With ωB97M-V//ωB97X-D3(BJ), we obtain for the reactant-complex minimum on the gas-phase potential energy surface for C6H5NH2 + Si(OH)(OSiH3)3 → H2O + Si(OSiH3)3(NHC6H5) (singlet; second reactant: a molecular model of a lone silanol; surface modeled: silica) (remark: not checked against measurements) a ΔH(298 K) relative to separated reactants of -32.6 kJ mol⁻¹.
With ωB97M-V/SMD//B3LYP-D4, we obtain for the second intermediate along the pathway by which HCl breaks the In–P bond of InCl2(H2O)-PH2 (a cluster representing InP) in water (3 further explicit waters, etchant at 1 mol/L, its parts already together, a path on which the metal first binds the new group; at this point: with the bond whole and a new group other than water on the metal) a Wiberg bond order (WBO) of the indium–phosphorus bond to the leaving group of 0.45, an IAO charge on the central In atom of 1.11 e and a leaving P atom charge (IAO) of 0.20 e.
With r²SCAN-D4/SMD//B3LYP-D4 with no outer waters, we obtain for the aqueous conversion of [ZrCl2(H2O)6]²⁺ (dodecahedral, singlet) to [ZrCl2(H2O)5]²⁺ (pentagonal bipyramidal, singlet) (balanced by liquid water) (remark: not checked against measurements) a ΔG° at 25 °C of 2.8 kJ mol⁻¹.
With r²SCAN+rVV10, we obtain for C2H4 adsorbed on Si(100)-(2×1), with one H on each dimer atom (coverage 0.85 per nm², intact) (remark: at best metastable, as a reacted form is lower in r2SCAN+rVV10) a smallest interatomic distance between non-bonded adsorbate C and surface H atoms of 3.05 Å, a maximum change in C–H bond length upon adsorption of 0.002 Å and a largest change in C-C bond length on adsorption of -0.001 Å.
With r²SCAN+rVV10, we obtain for one Au atom on suspended single-layer h-BN with a 21.8° tilt GB made of 5-7 rings, N-N bonded (remark: this method missed its lab check) an E_bind at the most favourable binding site, free-atom reference, positive when bound of 0.65 eV, an ETS − E_free atom for penetration through the sheet of 3.12 eV, an adsorption energy at the most stable site relative to bulk Au, negative if more stable than the bulk of 3.17 eV, an energy at the through-sheet saddle point with respect to bulk gold of 6.93 eV, a most favourable site energy, adatom on the perfect sheet taken as zero of -0.11 eV and a relative energy of the pass-through transition state (zero: adatom on pristine sheet) of 3.66 eV.
With RPBE//rev-vdW-DF2, we obtain for cyclo[CH(SiH3)CHCHCHCH]/MoSi2(10-11) (hexagonal, Si termination) (remark: the same calculation in rev-vdW-DF2 missed its lab check) a surface binding energy of the adsorbate, Eb (negative if bound) of -0.21 eV and a formation energy taking SiH4(g), CH4(g) and H2(g) as reference states of 6.46 eV.
Calculations on the hydrolysis in liquid water of the Si–C linkage of a Si(OSiH3)(OH)2-CH3 cluster representing a low-dielectric-constant organosilicate (extra explicit H2O: 3, medium: pure water, mechanism: direct with no adduct, not the lowest path found) with r²SCAN-D4/SMD//B3LYP-D4 (remark: this method missed its lab check) yield a Gibbs free energy barrier at 25 °C (largest rise from the reactants or any preceding minimum) of 181.3 kJ mol⁻¹.
With CCSD(T)//ωB97X-D3(BJ), we obtain for gaseous AlH(AsH3) (name: (arsine)hydridoaluminium) (remark: not checked against measurements; the neutral has a lower form) a vertical ionisation energy (VIE) of 7.48 eV, an ionization energy (adiabatic) of 7.06 eV, a vertical electron affinity EA_v of 0.24 eV and an adiabatic electron affinity (rearranged anion) of 2.20 eV.
Calculations on gaseous Si(vinyl)Cl3 (name: trichloro(vinyl)silane) with ωB97M-V//ωB97X-D3(BJ) yield a Cl 3p AO contribution to the excess-electron MO (optimized anion) of 34 %, a Si 3p AO contribution to the excess-electron MO (optimized anion) of 30 %, a Si 3s AO contribution to the excess-electron MO (optimized anion) of 25 %, an added-electron orbital character not attributable to occupied free-atom shells (geometry-optimized anion) of 5 % and a r.m.s. radius of the attached electron's orbital in the geometry-optimised anion of 2.1 Å.
Calculations on NbOI2-structured monolayer NbOCl2 (+2% in-plane biaxial strain, no polar off-centering, same unit cell as the polar structure) with DFT (PBEsol) (remark: not checked against measurements) yield an energy referenced to the polar configuration of 148.17 meV per 8-atom cell.
Calculations on PF3 on the mixed cobalt/silicon-terminated CoSi2 (110) surface with rev-vdW-DF2 yield a change in zero-point vibrational energy (ZPVE) upon adsorption of 0.05 eV, a q_ads (Bader) of -0.07 e, an adsorbate-induced work function change, one adsorbate per 1.21 nm² of 0.18 eV and a top harmonic vibrational frequency of the adsorbed species of 816 1/cm.
With scalar-relativistic MP2, we obtain for an isolated pair of neutral Sc and Ga atoms (lowest electronic state found, head-on collision, by centre-of-mass energy) (remark: not checked against measurements) a r_min at 1 eV of 2.058 Å, a r_min at 3 eV of 1.832 Å, a r_min at 10 eV of 1.542 Å, a r_min at 30 eV of 1.274 Å, a r_min at 100 eV of 0.993 Å and a r_min at 300 eV of 0.739 Å.
Calculations on molecular H2 at an interstitial site in a-In-Ga-O (In:Ga atomic ratio 1:1) (averaged over sites neighbouring voids) with HSE06 + transition-state theory with r²SCAN prefactors (remark: a learned potential made the glass; not checked against measurements) yield a log₁₀(k/s⁻¹), H2 to M–H + hydroxyl via the lowest barrier, charge state 0, 100 °C of 5.0, a log₁₀(k/s⁻¹), H2 to M–H + hydroxyl via the lowest barrier, charge state 0, 250 °C of 7.0 and a log₁₀(k/s⁻¹), H2 to M–H + hydroxyl via the lowest barrier, charge state 0, 400 °C of 8.1.
With HSE06-D3(BJ)//r²SCAN+rVV10, we obtain for the reaction Hf(NMe2)4 → Hf(NMe2)3* + NMe2* (Hf(NMe2)4 = tetrakis(dimethylamido)hafnium) at a full inhibitor layer of (dimethylamino)trimethylsilane (bound by SiMe3(NMe2) + H* → SiC3H9* + C2H7N; 2.7 per nm²), less one molecule per cell, on a-MoO3 with 4.1 OH/nm² (Mo native oxide model) (1.46 nm² of surface per supercell) (remark: not checked against measurements; from a constrained structure, not a true saddle; one patch of a glass that a learned potential made) a TS energy relative to separated reactants of 0.35 eV, an activation energy from the adsorbed state of 1.59 eV and a shift of the transition-state energy by the inhibitor, inhibited less uninhibited surface, each at its best site of 1.16 eV.
With ωB97M-V/SMD//B3LYP-D4, we obtain for the oxidative reaction between the HO2⁻ ion and the Si–H bond of Si(GeH3)(SiH3)(OH)–H (model cluster for SiGe) in aqueous medium (1 M etchant, +3 explicit H2O, multi-step oxidation) (remark: this method missed its lab check) a gas-phase ΔEel part of the activation Gibbs energy at 25 °C of 32.7 kJ mol⁻¹, a continuum solvation term of the activation Gibbs energy ΔG‡ at 25 °C of 28.4 kJ mol⁻¹, a ZPE contribution to ΔG‡ at 25 °C of -3.8 kJ mol⁻¹, a thermal enthalpy term ΔH‡_therm of the Gibbs energy of activation at 25 °C of -3.1 kJ mol⁻¹ and a −TΔS‡ at 25 °C of 9.6 kJ mol⁻¹.
Calculations on a Cl atom (in Cl4Nb; bonded to Nb, and to Al of the surface; one of 2 alike) of reacted NbCl5 (split into Cl4Nb (on Al and O) and Cl (on Al)) on bare α-Al2O3 (0001) substrate (surface coverage 0.73 nm⁻²) with r²SCAN ΔSCF on r²SCAN+rVV10 geometries (remark: not checked against measurements; other products may be lower) yield a Cl 2p3/2 binding energy minus the mean 2p3/2 binding energy of the inequivalent Cl atoms bonded to Nb in gaseous NbCl5 of -1.34 eV, an initial-state part of the Cl 2p3/2 shift (relative to Cl bonded to Nb in gaseous NbCl5, the mean over its unlike such atoms) of -0.82 eV and a final-state (screening) part of the Cl 2p3/2 shift (relative to Cl bonded to Nb in gaseous NbCl5, the mean over its unlike such atoms) of -0.52 eV.
Calculations on a surface Cu atom (bonded to 9 Cu, and to Cl and Al of the adsorbate; 0.1 Å above the adsorbate-free surface's top heavy atom; one of 2 alike) beside intact adsorbed AlCl3 on pristine Cu(111) (surface coverage 1.14 nm⁻²) with r²SCAN on r²SCAN+rVV10 geometries yield a net Bader charge of the copper atom in the ground state of 0.04 e and a Q_Bader of Cu (final state, incl. core-hole charge) of 0.56 e.
With B3LYP-D4/C-PCM, we obtain for the second intermediate in the aqueous cleavage of the Ge-N bond of Ge(OH)3-NH2 (a cluster model of the oxidised surface of a nitride of Ge) by F⁻ (3 further explicit waters, etchant at 1 mol/L, associative path; at this point: adduct) a length of the Ge–N bond to the leaving group of 2.035 Å, a length of the new Ge-F bond of 1.875 Å and an angle between the newly formed bond and the leaving-group bond of 174 degrees.
Calculations on the reaction La-O + H2O → La-OH + H-O of one molecule with one La-O bond in vitreous La2Si2O7 (one typical site: 2.51 Å bond, attacked La with 7 O neighbors, leaving O with 1 Si and 2 La neighbors, angles to the bond 97° and 136°) with r²SCAN on r²SCAN+rVV10 geometries (remark: the same calculation in r2SCAN+rVV10 missed its lab check on reaction energies; a learned potential made the glass; other bonds change too; the search is unsure in glasses with a metal) yield an overall reaction energy from the free gas molecule and guest-free glass to the product (negative if downhill) of 0.36 eV.
With r²SCAN on HSE06 geometries, we obtain for Si on Ga's site next to a vacancy of Ga in wurtzite GaN (P63mc) (charge -1, spin 1/2, about C1 symmetry, nucleus: Ga with 4 N at 1.92 to 1.96 Å, 1.92 Å from the atom with the most spin, the lower in isotropic coupling's size of 2 such) a ⁶⁹Ga nuclear quadrupole coupling eQV_zz/h of 14.0 MHz and a Voronoi spin population of the atom of -0.007 electrons.
Calculations on Cl substituting for Ti at the metastable form of the coincidence interface of C54 TiSi2(001) with N-terminated wurtzite AlN(000-1) (one solute atom in 0.79 nm², cells matched 4:9 at the surfaces, in-plane twist 0.1°, AlN strains 2.5% and 1.9%, abc setting ordered shortest to longest) with RPBE (remark: not checked against measurements; an idealized interface, with no sites tried inside the AlN; the clean interface may be only metastable) yield a solute binding energy at the most stable site relative to a substitutional site in bulk TiSi2, negative if bound of -4.09 eV.
Calculations on an isolated system of one neutral cobalt atom and one neutral arsenic atom (lowest-energy state found, separate α and β spatial orbitals) with scalar-relativistic MP2 (remark: less sure, as one determinant describes the pair poorly; unlike r2SCAN's) yield a difference between the numbers of majority- and minority-spin electrons at 1 Å of 0.00.
With ωB97X-D3(BJ), we obtain for gaseous Si(nBu)Cl3⁻ (doublet, anion of: butyltrichlorosilane) a widest Cl–Si–Cl angle of 157 degrees.
Calculations on an O atom (bonded to 2 Hf at 1.96 to 2.00 Å and 1 Ti at 2.05 Å; 2.9 Å from the defect's centre; 2.0 Å into the monoclinic HfO2(010) from the electrode's outer plane) at O on N's site (in the electrode's outer plane) in a stack of monoclinic HfO2(010) between TiN(001) electrodes with LAK ΔSCF on r²SCAN geometries (remark: atoms' shifts narrowly missed their lab check; one small model of the interface; the stack has a lower, rebuilt form; the oxide's binding energies are probably too high) yield an O 1s core-electron binding energy (CEBE) from the Fermi level, with one-line calibration to experiment of 531.13 eV.
Calculations on the second transition state in the aqueous cleavage of the Si-O bond of Si(OSiH3)2(CH3)-OSiH3 (a cluster model of a low-k organosilicate) by water (helped by H2SO4) (3 further explicit waters, etchant at 1 mol/L, its parts already together, associative path; at this point: Si-O breaks and H transfer) with B3LYP-D4/C-PCM yield a length of the Si–O bond to the leaving group of 2.250 Å and a magnitude of the imaginary frequency ν‡ of 76 1/cm.
Calculations on an O atom (bonded to 2 In and 1 Ga; to 3 In and 1 Ga without the defect; 1.93 Å from the defect) at an O vacancy (charge +2; the missing O was bonded to 3 In and 1 Ga; nearest metals Ga at 1.9 Å, In at 2.3 Å, In at 2.5 Å, In at 2.5 Å and In at 3.4 Å) in amorphous InGaO_x (In/Ga = 3/1) with DFT (r2SCAN) (remark: such values missed their lab check; a learned potential made the glass; includes a lasting rearrangement of the glass) yield a ¹⁷O quadrupolar coupling constant C_Q of -4.04 MHz and an EFG asymmetry parameter η of 0.58.
Calculations on substitutional N at a lattice site 0.7 Å below the stepped Mo(321) surface (off-site relaxation of N) with rev-vdW-DF2 (remark: metastable, as the impurity lies lower away from the site) yield a signed vertical distance of N above the clean slab's top atoms of -1.00 Å, a N offset from the lattice site of 1.27 Å, a closest nitrogen–molybdenum contact distance of 2.04 Å, an AIM atomic charge q_N of -1.26 e and a maximal displacement magnitude among host atoms of 0.24 Å.
With B2GP-PLYP-D3(BJ)//ωB97X-D3(BJ), we obtain for the dissociative attachment process e + ZrI4 → I⁻ + ZrI3 in the gas phase (remark: not checked against measurements) a reaction threshold energy from thermochemistry at 0 K of 0.72 eV.
With hybrid DFT (HSE06), we obtain for a silicon-on-nitrogen antisite defect in beta-Si3N4 (charge +2, spin 1/2, on the N site with 3 Si at a mean 1.73 Å, about C1 symmetry, nucleus: N with 3 Si at 1.70 to 1.76 Å, 2.76 Å from the atom with the most spin) an atomic p spin population ρp (PAW sphere) of 0.078 electrons.
Calculations on Li2AgSn (Fm-3m) (r2SCAN structure) with LAK + Boltzmann transport with a constant mean free path (remark: not checked against measurements; the lattice has imaginary phonons at 295 K in one or more functionals) yield a [ρ(B) − ρ(0)]/ρ(0) (orbital, B ⊥ J, mean of three axes, Bλ = 100 T nm) of 0.64 %, a [ρ(B) − ρ(0)]/ρ(0) (orbital, B ⊥ J, mean of three axes, Bλ = 1000 T nm) of 28 %, an orbital Δρ∥/ρ0 averaged over three axes at Bℓ = 100 T·nm of 0.31 % and an orbital Δρ∥/ρ0 averaged over three axes at Bℓ = 1000 T·nm of 13 %.
Calculations on Cu(NH3)3(H2O)2²⁺ (aq) (square pyramidal, doublet) with B3LYP-D4/C-PCM with no outer waters yield a d(O–H) of the most positively charged hydrogen of 0.972 Å, a vibrational zero-point energy of 431.1 kJ mol⁻¹ and a copper coordination number (CN) of 5.
With r²SCAN+rVV10, we obtain for the reaction OH* + Si(nBu)(OH)3 → C4H11O3Si* + H2O (Si(nBu)(OH)3 = butyltrihydroxysilane) on methyl-functionalized amorphous SiO2 (model of SiOCH) with 2.8 Si-CH3/nm² and 1.4 OH/nm² (1.45 nm² of surface per supercell) (remark: one patch of a glass that a learned potential made; the slab may have a lower form) an interatomic distance across the newly formed Si–O bond in the relaxed product of 1.60 Å.